Relaxed structures from a DFT study of Te on Sb's site at the Sb core of the 30° Shockley partial in AlSb (F-43m)

They can include metastable forms and reference structures, such as a clean host or a free molecule. Learned potentials proposed many of the starting structures, and made any amorphous part.

The defect in the dipole's cell (Al288Sb287Te, charge -1), relaxed in r2SCAN:
576
Lattice="23.3494 -21.4254 1.0394 22.1577 21.4254 -0.9375 0 0 17.4789" pbc="T T T"
Sb 13.614 10.244 -0.401
Al 16.154 11.128 -0.263
Al 31.307 11.174 -0.326
Sb 18.723 6.674 -0.213
Sb 26.317 6.68 -0.179
Al 21.253 7.56 -0.176
Al 28.831 7.574 -0.237
Sb 21.233 10.237 -0.19
Sb 28.801 10.251 -0.239
Al 23.758 11.13 -0.184
Sb 16.184 13.81 -0.234
Al 18.723 14.696 -0.155
Al 26.292 14.707 -0.176
Al 18.782 3.996 -0.14
Al 26.388 4.005 -0.12
Sb 23.771 13.807 -0.144
Sb 18.79 17.372 -0.061
Sb 26.338 17.382 -0.092
Al 24.011 0.439 0.033
Al 21.329 18.281 -0.032
Sb 13.895 -0.455 0.133
Al 16.418 0.437 0.055
Al 14.15 -3.099 0.28
Al 29.271 -3.118 0.251
Sb 31.914 -7.564 0.419
Sb 34.465 -3.912 0.415
Al 11.641 -6.749 0.506
Al 34.446 -6.617 0.522
Te 11.58 -3.995 0.517
Sb 9.123 -7.581 0.649
Al 6.697 -3.125 0.78
Al 37.025 -3.067 0.911
Sb 6.898 -0.455 0.925
Al 4.399 0.459 1.027
Sb 44.871 -0.464 1.178
Al 42.381 0.448 1.239
Sb 4.628 3.132 1.318
Sb 37.189 -0.407 1.369
Al 7.192 4.006 1.391
Sb 7.244 6.689 1.491
Al 37.577 4.078 1.617
Sb 37.621 6.741 1.656
Al 9.797 7.541 1.693
Sb 12.403 3.041 1.828
Sb 35.069 3.261 1.809
Al 32.586 7.629 1.803
Sb 32.567 10.292 1.832
Al 12.345 11.168 1.759
Sb 14.901 6.66 1.868
Sb 30.095 6.686 1.938
Sb 17.428 10.238 1.934
Al 14.934 3.973 1.955
Al 30.159 4.008 2.003
Sb 22.528 6.673 2.015
Al 17.436 7.556 1.958
Al 25.048 7.562 2.006
Sb 25.018 10.235 1.997
Al 19.962 11.127 1.992
Al 27.535 11.127 1.957
Sb 19.983 13.806 2.032
Sb 27.529 13.798 1.998
Sb 32.74 -0.454 2.117
Sb 20.075 3.113 2.063
Sb 27.654 3.111 2.068
Al 22.596 3.999 2.077
Al 22.512 14.703 2.05
Sb 22.572 17.379 2.142
Al 25.099 18.294 2.117
Sb 25.306 -0.458 2.215
Sb 17.724 -0.45 2.241
Al 20.231 0.443 2.213
Al 27.815 0.437 2.178
Al 12.604 0.394 2.335
Sb 20.397 -18.298 2.397
Al 22.919 -17.393 2.362
Sb 22.993 -14.716 2.443
Al 22.996 -6.688 2.446
Sb 22.931 -4.015 2.37
Al 17.857 -3.118 2.38
Al 25.452 -3.129 2.377
Al 17.975 -13.807 2.505
Al 25.523 -13.824 2.454
Sb 17.982 -11.136 2.531
Sb 25.549 -11.146 2.482
Al 28.084 -10.265 2.53
Al 20.499 -10.249 2.482
Sb 20.476 -7.576 2.462
Sb 28.076 -7.586 2.498
Al 15.429 -6.7 2.532
Sb 15.345 -4.03 2.477
Sb 30.566 -4.013 2.478
Al 33.091 -3.078 2.531
Al 12.927 -10.262 2.646
Al 30.608 -6.691 2.579
Al 35.051 0.721 2.617
Sb 33.168 -11.184 2.686
Sb 12.915 -7.583 2.677
Sb 35.717 -7.558 2.74
Al 7.882 -6.732 2.876
Sb 7.885 -4.074 2.943
Al 10.341 -3.084 2.912
Al 38.266 -6.703 2.98
Sb 38.324 -4.023 3.071
Al 40.887 -3.146 3.172
Sb 3.115 -0.448 3.202
Al 8.109 0.454 3.161
Al 0.611 0.454 3.28
Sb 41.139 -0.476 3.405
Sb 10.472 -0.56 3.544
Al 38.645 0.396 3.507
Sb 8.451 3.106 3.591
Sb 38.8 3.098 3.75
Al 11.043 3.897 3.94
Sb 11.066 6.607 3.913
Al 36.363 7.625 3.85
Al 33.867 4.185 4.004
Sb 33.827 6.825 3.995
Al 13.6 7.542 4.026
Sb 13.611 10.241 3.969
Al 31.306 11.136 4.045
Al 28.831 7.567 4.13
Sb 28.795 10.238 4.13
Al 16.149 11.131 4.107
Sb 16.175 13.817 4.139
Sb 16.263 3.099 4.171
Sb 31.425 3.11 4.174
Al 18.787 4.001 4.229
Al 26.384 3.997 4.246
Sb 18.725 6.675 4.156
Sb 26.318 6.671 4.188
Al 21.254 7.561 4.193
Sb 21.232 10.236 4.178
Al 23.757 11.128 4.186
Sb 23.766 13.804 4.226
Al 18.716 14.698 4.219
Al 26.286 14.704 4.199
Al 31.521 0.412 4.327
Sb 23.874 3.107 4.271
Sb 18.776 17.376 4.32
Sb 26.329 17.38 4.283
Al 21.315 18.284 4.34
Sb 21.528 -0.453 4.398
Sb 29.023 -0.461 4.407
Al 16.498 0.435 4.443
Al 24.034 0.436 4.386
Sb 24.168 -18.292 4.537
Al 26.709 -17.394 4.549
Al 21.651 -3.123 4.538
Sb 14.01 -0.465 4.513
Al 19.143 -17.402 4.599
Sb 26.785 -14.714 4.638
Al 21.734 -13.826 4.635
Sb 24.263 -7.582 4.639
Al 19.209 -6.687 4.643
Sb 19.137 -4.016 4.564
Sb 26.733 -4.025 4.584
Al 29.258 -3.124 4.627
Sb 19.215 -14.722 4.673
Al 29.327 -13.833 4.709
Sb 21.755 -11.148 4.664
Sb 29.361 -11.147 4.729
Al 16.72 -10.251 4.722
Al 24.279 -10.258 4.663
Sb 16.697 -7.583 4.708
Al 26.792 -6.7 4.669
Al 14.115 -3.129 4.684
Sb 14.206 -11.139 4.807
Al 31.903 -10.259 4.847
Sb 31.917 -7.561 4.789
Sb 34.481 -3.91 4.78
Al 11.662 -6.778 4.914
Al 34.451 -6.616 4.889
Sb 11.661 -4.132 4.941
Sb 9.14 -7.628 5.029
Al 6.683 -3.119 5.167
Al 35.106 0.721 5.231
Al 37.063 -3.101 5.259
Sb 6.812 -0.439 5.326
Al 4.334 0.466 5.428
Sb 44.834 -0.458 5.551
Al 42.331 0.447 5.634
Sb 37.416 -0.473 5.716
Sb 4.612 3.137 5.697
Al 7.177 4.01 5.77
Al 37.602 4.083 5.949
Sb 7.239 6.691 5.869
Sb 37.627 6.744 6.012
Sb 35.112 3.238 6.132
Al 9.793 7.539 6.063
Al 12.343 11.168 6.128
Sb 12.388 3.017 6.191
Sb 14.895 6.646 6.235
Al 32.579 7.628 6.211
Sb 32.568 10.284 6.221
Al 14.93 3.955 6.318
Al 30.147 4.008 6.341
Sb 30.087 6.683 6.309
Al 17.431 7.548 6.325
Sb 17.424 10.23 6.3
Al 27.531 11.116 6.327
Sb 20.087 3.115 6.429
Sb 27.644 3.108 6.437
Al 22.605 4 6.447
Sb 22.531 6.673 6.383
Al 25.05 7.558 6.373
Sb 25.014 10.23 6.366
Al 19.959 11.12 6.36
Sb 19.979 13.797 6.398
Sb 27.52 13.784 6.368
Al 22.507 14.696 6.419
Sb 32.956 -0.392 6.472
Sb 22.56 17.371 6.508
Al 25.083 18.287 6.488
Sb 17.808 -0.46 6.607
Sb 25.276 -0.463 6.598
Al 20.291 0.448 6.582
Al 27.773 0.434 6.576
Al 22.909 -17.393 6.733
Sb 22.924 -4.017 6.738
Al 25.445 -3.133 6.747
Al 12.642 0.369 6.681
Sb 20.383 -18.298 6.771
Sb 22.988 -14.715 6.813
Al 25.519 -13.821 6.824
Sb 20.472 -7.576 6.831
Al 22.991 -6.69 6.816
Sb 15.4 -4.047 6.839
Sb 30.589 -3.99 6.843
Al 17.894 -3.13 6.757
Al 17.979 -13.804 6.869
Sb 17.98 -11.134 6.899
Sb 25.549 -11.142 6.852
Al 28.085 -10.258 6.905
Al 20.497 -10.248 6.851
Sb 28.083 -7.576 6.87
Al 15.44 -6.715 6.906
Al 30.619 -6.675 6.948
Al 33.121 -3.043 6.888
Al 12.948 -10.324 7.025
Sb 12.957 -7.678 7.038
Sb 33.167 -11.186 7.057
Sb 35.711 -7.558 7.112
Al 7.871 -6.751 7.229
Al 10.395 -3.29 7.175
Sb 7.872 -4.094 7.316
Al 38.258 -6.7 7.36
Sb 38.304 -4.017 7.467
Al 40.863 -3.134 7.552
Sb 3.061 -0.455 7.58
Al 0.582 0.46 7.643
Al 7.987 0.46 7.578
Sb 10.373 -0.676 7.77
Sb 41.045 -0.455 7.811
Al 38.543 0.479 7.959
Sb 8.457 3.095 7.964
Sb 38.778 3.155 8.135
Al 36.371 7.589 8.228
Al 11.058 3.896 8.31
Al 33.864 4.054 8.349
Sb 11.065 6.605 8.281
Sb 13.61 10.24 8.336
Sb 33.853 6.723 8.355
Al 13.601 7.541 8.392
Al 31.296 11.148 8.413
Sb 16.276 3.104 8.533
Sb 31.387 3.132 8.534
Sb 18.729 6.679 8.524
Al 28.826 7.558 8.502
Sb 21.231 10.237 8.549
Sb 28.793 10.23 8.5
Al 16.151 11.124 8.475
Sb 16.179 13.807 8.505
Al 31.602 0.469 8.616
Sb 23.877 3.108 8.644
Al 18.797 4.005 8.593
Al 26.388 4 8.619
Sb 26.313 6.672 8.56
Al 21.258 7.562 8.561
Al 23.755 11.126 8.556
Sb 23.759 13.801 8.597
Al 18.718 14.694 8.584
Al 26.278 14.698 8.566
Sb 29.093 -0.452 8.745
Sb 18.781 17.37 8.678
Sb 26.311 17.371 8.652
Al 21.316 18.279 8.709
Sb 14.096 -0.487 8.809
Sb 21.531 -0.455 8.79
Al 16.558 0.444 8.769
Al 24.028 0.437 8.775
Sb 24.16 -18.288 8.908
Al 26.7 -17.385 8.925
Sb 19.156 -4.023 8.948
Al 21.663 -3.126 8.917
Al 19.14 -17.392 8.975
Sb 19.209 -14.713 9.046
Sb 26.78 -14.709 9.01
Al 21.73 -13.82 9.006
Sb 21.752 -11.142 9.035
Al 24.278 -10.253 9.034
Sb 24.264 -7.577 9.009
Al 19.211 -6.694 9.02
Al 26.794 -6.693 9.038
Sb 26.738 -4.016 8.953
Al 14.141 -3.161 9.022
Al 29.267 -3.119 8.991
Al 29.326 -13.838 9.09
Sb 29.36 -11.151 9.103
Al 16.718 -10.265 9.097
Sb 16.701 -7.595 9.085
Sb 14.212 -11.178 9.197
Al 31.9 -10.26 9.217
Sb 31.912 -7.563 9.16
Al 11.69 -6.862 9.239
Sb 11.713 -4.237 9.249
Sb 34.464 -3.91 9.155
Al 34.445 -6.615 9.262
Sb 9.139 -7.623 9.389
Al 6.661 -3.132 9.526
Al 37.025 -3.066 9.65
Sb 6.715 -0.449 9.729
Al 4.256 0.478 9.801
Sb 44.842 -0.464 9.913
Al 42.359 0.45 9.975
Sb 37.193 -0.405 10.107
Sb 4.607 3.139 10.068
Al 7.189 3.981 10.158
Sb 7.242 6.67 10.244
Al 37.577 4.08 10.363
Sb 37.619 6.742 10.41
Al 9.793 7.533 10.435
Al 32.585 7.617 10.544
Al 12.343 11.165 10.497
Sb 12.44 3.058 10.556
Sb 35.069 3.261 10.551
Sb 14.911 6.673 10.602
Sb 32.57 10.276 10.57
Al 14.966 3.992 10.683
Al 30.157 4.003 10.744
Sb 30.093 6.678 10.679
Al 17.445 7.563 10.695
Al 25.05 7.561 10.745
Sb 17.43 10.242 10.673
Sb 25.017 10.234 10.736
Al 19.963 11.128 10.732
Al 27.534 11.122 10.692
Sb 27.529 13.792 10.731
Sb 10.431 -0.68 10.761
Sb 20.084 3.116 10.8
Sb 27.652 3.108 10.809
Al 22.602 4.002 10.816
Sb 22.53 6.675 10.754
Sb 19.977 13.805 10.772
Al 22.505 14.699 10.791
Sb 32.741 -0.452 10.859
Al 27.813 0.435 10.924
Sb 22.556 17.373 10.884
Al 25.08 18.285 10.861
Sb 17.781 -0.455 10.985
Sb 25.304 -0.458 10.966
Al 12.83 0.424 10.956
Al 20.27 0.448 10.961
Sb 20.387 -18.296 11.138
Al 22.907 -17.388 11.104
Sb 22.931 -4.015 11.118
Al 17.894 -3.126 11.125
Al 25.452 -3.129 11.121
Sb 22.986 -14.712 11.183
Al 17.973 -13.806 11.249
Al 25.516 -13.82 11.196
Sb 25.545 -11.142 11.223
Al 20.496 -10.248 11.226
Sb 20.474 -7.575 11.209
Sb 28.073 -7.584 11.24
Al 22.994 -6.688 11.19
Sb 15.401 -4.043 11.206
Sb 30.564 -4.012 11.218
Sb 17.979 -11.135 11.278
Al 28.081 -10.263 11.275
Al 15.437 -6.712 11.273
Al 30.606 -6.69 11.32
Al 33.09 -3.078 11.271
Sb 33.166 -11.19 11.425
Al 12.948 -10.322 11.401
Sb 12.953 -7.673 11.416
Al 10.423 -3.285 11.381
Al 35.054 0.72 11.358
Sb 35.715 -7.56 11.478
Al 7.88 -6.734 11.588
Al 38.264 -6.704 11.72
Sb 7.896 -4.074 11.669
Sb 38.321 -4.024 11.811
Al 40.884 -3.147 11.914
Al 8.174 0.393 11.863
Sb 3.02 -0.457 11.961
Al 0.544 0.461 12.03
Sb 41.138 -0.477 12.151
Al 38.645 0.395 12.252
Sb 8.512 3.047 12.328
Sb 38.798 3.096 12.495
Sb 11.076 6.604 12.649
Al 36.363 7.627 12.613
Al 11.088 3.894 12.685
Al 33.867 4.185 12.747
Sb 33.828 6.825 12.739
Sb 13.613 10.245 12.707
Al 13.608 7.547 12.762
Al 16.152 11.134 12.847
Al 31.307 11.139 12.773
Sb 16.272 3.114 12.907
Sb 31.426 3.11 12.917
Sb 18.731 6.681 12.895
Sb 26.317 6.673 12.929
Al 21.259 7.564 12.932
Al 28.831 7.569 12.868
Sb 21.235 10.239 12.918
Sb 28.797 10.239 12.867
Al 23.759 11.13 12.925
Sb 16.175 13.819 12.879
Al 26.288 14.706 12.929
Sb 23.872 3.109 13.013
Al 18.796 4.006 12.965
Al 26.383 3.998 12.988
Sb 23.768 13.805 12.963
Al 18.716 14.699 12.961
Sb 26.341 17.379 13.014
Al 16.496 0.448 13.136
Al 24.028 0.437 13.139
Al 31.523 0.413 13.069
Sb 18.775 17.376 13.062
Al 21.313 18.283 13.086
Sb 14.015 -0.462 13.204
Sb 21.52 -0.45 13.165
Sb 29.025 -0.46 13.151
Sb 24.155 -18.289 13.279
Al 19.139 -17.401 13.342
Al 26.697 -17.386 13.297
Sb 19.142 -4.013 13.327
Sb 26.733 -4.023 13.328
Al 21.655 -3.121 13.291
Sb 19.213 -14.721 13.416
Sb 26.779 -14.709 13.38
Al 21.732 -13.824 13.378
Sb 21.753 -11.147 13.407
Al 24.278 -10.256 13.406
Sb 24.263 -7.581 13.382
Al 19.209 -6.685 13.394
Al 26.791 -6.697 13.411
Al 14.124 -3.131 13.366
Al 29.258 -3.123 13.369
Al 29.327 -13.841 13.457
Sb 29.361 -11.153 13.47
Al 16.719 -10.248 13.472
Sb 16.696 -7.579 13.459
Sb 31.917 -7.564 13.528
Sb 34.48 -3.911 13.519
Sb 14.206 -11.137 13.588
Al 31.902 -10.262 13.586
Al 11.664 -6.773 13.578
Al 34.451 -6.618 13.628
Sb 11.669 -4.124 13.578
Sb 9.143 -7.624 13.745
Al 6.695 -3.114 13.887
Al 37.062 -3.103 14
Sb 6.799 -0.435 14.032
Al 35.109 0.72 13.973
Al 4.319 0.467 14.12
Sb 44.822 -0.46 14.318
Al 42.322 0.445 14.388
Sb 4.623 3.132 14.425
Sb 37.418 -0.476 14.46
Al 7.208 3.964 14.506
Sb 7.25 6.659 14.6
Al 37.602 4.081 14.697
Sb 37.63 6.742 14.766
Al 9.797 7.532 14.8
Sb 12.434 3.055 14.939
Sb 35.112 3.237 14.874
Al 12.343 11.166 14.868
Sb 10.299 -0.594 14.996
Sb 14.91 6.673 14.974
Sb 30.09 6.692 15.049
Al 32.581 7.64 14.951
Sb 17.432 10.242 15.041
Sb 32.565 10.301 14.959
Al 14.953 3.991 15.058
Al 30.148 4.014 15.082
Sb 22.53 6.673 15.124
Al 17.444 7.563 15.065
Al 25.05 7.561 15.113
Sb 25.019 10.235 15.106
Al 19.966 11.127 15.1
Al 27.537 11.126 15.062
Sb 19.987 13.803 15.139
Sb 27.529 13.797 15.1
Sb 32.958 -0.393 15.213
Sb 20.077 3.115 15.173
Sb 27.646 3.112 15.178
Al 22.598 3.999 15.189
Al 22.516 14.701 15.158
Sb 22.577 17.376 15.247
Al 25.103 18.291 15.22
Sb 25.276 -0.461 15.345
Al 12.679 0.399 15.349
Al 20.232 0.445 15.332
Al 27.774 0.438 15.319
Sb 17.721 -0.444 15.365
Sb 20.381 -18.299 15.513
Al 22.906 -17.393 15.477
Sb 22.926 -4.016 15.487
Al 17.87 -3.112 15.502
Al 25.446 -3.13 15.492
Sb 22.988 -14.715 15.555
Al 17.979 -13.803 15.614
Al 25.518 -13.821 15.568
Sb 17.982 -11.133 15.645
Sb 25.55 -11.142 15.593
Al 28.086 -10.256 15.641
Al 20.499 -10.248 15.596
Sb 20.474 -7.575 15.577
Sb 28.085 -7.575 15.608
Al 15.431 -6.695 15.648
Al 22.993 -6.689 15.56
Sb 15.36 -4.025 15.569
Sb 30.591 -3.991 15.583
Al 33.122 -3.044 15.628
Al 30.62 -6.676 15.686
Al 10.348 -3.104 15.672
Sb 33.168 -11.191 15.794
Al 12.928 -10.258 15.782
Sb 12.916 -7.58 15.782
Sb 35.712 -7.559 15.852
Al 7.88 -6.734 15.94
Sb 7.904 -4.078 16.042
Al 38.258 -6.7 16.101
Sb 38.304 -4.018 16.208
Al 8.199 0.421 16.226
Al 40.865 -3.136 16.295
Sb 3.112 -0.453 16.319
Al 0.62 0.456 16.389
Sb 41.046 -0.459 16.564
Al 38.544 0.473 16.705
Sb 8.491 3.074 16.706
Sb 38.782 3.148 16.876
Sb 11.073 6.613 17.02
Al 36.364 7.612 16.968
Al 11.068 3.905 17.051
Al 33.865 4.06 17.088
Sb 33.852 6.732 17.095
Al 13.606 7.547 17.134
Sb 16.252 3.104 17.282
Sb 31.389 3.136 17.273
Al 31.605 0.472 17.355
Sb 23.875 3.111 17.385
Sb 21.505 -0.452 17.526
Sb 29.098 -0.451 17.483
Sb 24.172 -18.291 17.643
Al 19.143 -17.395 17.717
Al 26.713 -17.392 17.656
Sb 26.787 -14.714 17.747
Al 21.734 -13.823 17.748
Sb 24.269 -7.578 17.749
Sb 19.134 -4.015 17.688
Sb 26.743 -4.017 17.692
Al 21.648 -3.122 17.657
Sb 19.214 -14.716 17.786
Al 29.332 -13.841 17.812
Sb 29.363 -11.153 17.834
Sb 21.758 -11.145 17.775
Al 16.715 -10.255 17.837
Al 24.282 -10.255 17.774
Sb 16.691 -7.583 17.823
Al 19.206 -6.687 17.759
Al 26.798 -6.693 17.777
Sb 14.2 -11.143 17.937
Al 31.903 -10.262 17.953
